Computed values

Calculations on Ni substituting for Li in CsLi2BiBr6 (R-3) (1 in 6) with SOGGA yield a calculated widest gap near the Fermi level of 0.864 eV and a calculated gap between filled and empty levels of 0.000 eV.
Calculations on an isolated sheet of HfS$_{2}$ (R-3m) (layer number N = 1) with HSE12 yield a mean electron effective mass of 0.42 m_e.